Computed values

RPBE on rescaled rev-vdW-DF2 geometries predicts that atomic S on the Si/Ti-terminated C54-TiSi2(131) surface (with a < b < c, S at 1.4 atoms/nm², most stable configuration) (remark: the same calculation in rev-vdW-DF2 missed its lab check on pure metals) has a ΔE_S = E(S*) − E(*) − [E(H$_{2}$S, gas) − E(H$_{2}$, gas)] of -1.90 eV.

HSE06//r2SCAN+rVV10 predicts that the initially bare rutile GeO$_{2}$(110) surface at HCl coverage of 8.4 nm⁻² (in-plane supercell area: 1.07 nm2) (remark: sensitive to the slab's thickness) has a shift of the vacuum level from the unmodified surface, relative to the potential deep in the slab of 0.36 eV.

r2SCAN+rVV10 predicts that a C atom (in C6H18N3Ti; bonded to 3 H and N; one of 6 alike) of the adsorbed product of the step Ti(NMe2)4 → Ti(NMe2)3* + NMe2* on uncovered (111) face of platinum (surface coverage 0.94 nm⁻²) (remark: the program warned about the relaxation's electronic state; the product may have lower forms) has a length of the shortest carbon–hydrogen bond of 1.09 angstrom, a longest C–H bond length of 1.10 angstrom, a C-N bond distance of 1.47 angstrom and a vertical offset Δz from the highest non-H atom of the pre-adsorption surface of 2.9 angstrom.

r2SCAN on HSE06 geometries predicts that the scandium-vacancy pair (Sc$_{Mg}$–V$_{Mg}$) in B1 magnesium oxide (charge +1, spin 1, about C2v symmetry, nucleus: Mg with 6 O at 2.06 to 2.12 Å, 2.12 Å from the atom with the most spin) (remark: HSE06, which gave the structure, may spread the hole too far) has a ²⁵Mg quadrupolar coupling constant C$_{Q}$ of -1.25 MHz and an atomic spin population (Voronoi partitioning) of -0.009 electrons.

HSE06 on r2SCAN geometries predicts that a Ga atom (neighbours O at 1.82, 1.83 and 1.84 Å; H at 1.59 Å; nearest metal In at 2.84 Å; 1.59 Å from the defect) at an O vacancy holding one H (charge +1; as H on metal; the missing O was bonded to 2 In, 1 Ga and 1 Zn; nearest metals Ga at 1.8 Å, Zn at 2.3 Å, In at 2.6 Å, In at 2.9 Å and In at 3.1 Å) in amorphous In-Ga-Zn oxide (In:Ga:Zn = 3:1:1) (remark: such values missed their lab check; a learned potential made the glass) has a ⁷¹Ga quadrupole coupling constant (C_Q) of 16.9 MHz and an electric field gradient asymmetry parameter of 0.36.

harmonic transition-state theory on optB88-vdW//rev-vdW-DF2 predicts that H$_{2}$O* → OH* + H* on Mo(110) already carrying 5.3 × 10¹⁴ Cl adatoms/cm² (periodic surface cell of 1.12 square nanometres) (remark: the same calculation in rev-vdW-DF2 missed its lab check on clean surfaces' barriers) has a log10 of the rate constant of the forward reaction in s⁻¹ at 200 °C of 6.0, a log10 of the rate constant of the forward reaction in s⁻¹ at 300 °C of 7.2, a log10 of the rate constant of the forward reaction in s⁻¹ at 400 °C of 8.1 and a common logarithm of the rate constant of the back reaction in s⁻¹ per site, at 300 °C and unit coverages of -2.4.

DD-PBE0 on HSE06 geometries predicts that iridium incorporated on the silicon sublattice (Ir$_{Si}$) in β-silicon nitride (space group P6$_{3}$/m) (charge 0, spin 1/2, about Cs symmetry, nucleus: Si with 4 N at 1.69 to 1.74 Å, 3.13 Å from the atom with the most spin, mean of 2 alike) has an atomic spin population (Voronoi partitioning) of 0.012 electrons.

r2SCAN ΔSCF on r2SCAN+rVV10 geometries predicts that a C atom (bonded to 3 H and N; one of 4 alike) of intact adsorbed Zr(NEtMe)4 on clean (010)-oriented NiSi surface (Pnma convention, b shorter than a and c) (surface coverage 0.44 nm⁻²) (remark: not checked against measurements; the thin slab distorts; the surface is metastable, as it has a lower form; partly dissociated, with a bond stretched by over 18%) has a core-level C 1s binding-energy shift (relative to C bonded to 3 H and N in gaseous Zr(NEtMe)4, a mean over 4 such atoms, after adding the adsorbate-free surface's work function) of -0.74 eV, an initial-state part of the C 1s shift (relative to C bonded to 3 H and N in gaseous Zr(NEtMe)4, a mean over 4 such atoms, after adding the adsorbate-free surface's work function) of 1.32 eV and a final-state (screening) part of the C 1s shift (relative to C bonded to 3 H and N in gaseous Zr(NEtMe)4, a mean over 4 such atoms, after adding the adsorbate-free surface's work function) of -2.06 eV.

DD-r2SCAN gives the silicon-vacancy pair (Si$_{Ga}$–V$_{Ga}$) in IGZO (space group P2/m) (no cation disorder, net spin moment 1 μB in charge state -1 and 0 μB in charge state -2, charge state -1 being a metastable configuration) (remark: one charge is never the lowest (negative U)) a transition level ε(−2/−1) measured from the VBM of 2.02 eV and a transition level ε(−2/−1) measured down from the CBM of 2.06 eV.

r2SCAN+rVV10 predicts that polar o-Hf$_{0.5}$Zr$_{0.5}$O$_{2}$ co-doped on the cation sublattice with Sr (6.25%) and Nb (12.5%) (zero pressure, single Hf$_{13}$Zr$_{13}$Nb$_{4}$Sr$_{2}$O$_{64}$ SQS realization, uniform (no nucleation or domain walls) switching via Pbcm with through-plane O displacement past the cations) (remark: not checked against measurements) has a switching barrier E$_{b}$ of 123.3 meV per formula unit, an end-point energy difference of the switching path (final minus initial) at fixed dopant arrangement of 0.4 meV per formula unit and a spontaneous polarization P$_{s}$ (half the switched charge along c) of 72.1 μC/cm2.

rev-vdW-DF2//r2SCAN+rVV10 gives the reaction CH3* + H* → CH4(g) (recombinative desorption) at facing atoms of two dimer rows (Si-CH3 and Ge-H) on Si(001)-2×1, otherwise clean (computational cell spanning 2.36 nm^2) (remark: r2SCAN+rVV10 missed its lab check on barriers; a bare dimer is flat rather than buckled in some state; a spin crossing wasn't calculated) a reaction barrier of 2.33 eV.

DFT (PBEsol) predicts that the solute Si on the (111) surface of Co (space group Fm-3m) (unreconstructed, with the B step (close-packed, with a triangular microfacet), on the vicinal (332) surface with terraces 11.3 Å wide, one Si per 7.3 Å of step, with Si attached to the step as an adatom) has a vertical distance above the unrelaxed step edge of -0.21 angstrom, a lateral distance from the unrelaxed step edge (positive towards the lower terrace) of 1.96 angstrom and a nearest Si–Co separation of 2.28 angstrom.